Computed values

| compound | symmetry | case | functional | remark | result |
|---|---|---|---|---|---|
| NiSi | Pnma | V_Si–Br complex, 6 Ni and 2 Si around the bromine atom | r2SCAN meta-GGA | - | shortest Br-Ni distance 2.32 Å; shortest Br-Si distance 2.87 Å; distance of Br from the nearest ideal Si site (a vacated one) 0.16 Å |
| AlNi3 | Pm-3m | Br interstitial, bromine in its most stable position, adjacent to 6 Ni, with off-site displacement of host Ni | r2SCAN meta-GGA | run without spin, though r2SCAN would give the crystal moments | shortest Br-Ni distance 2.08 Å; distance of Br from the nearest ideal Ni site (a vacated one) 1.13 Å |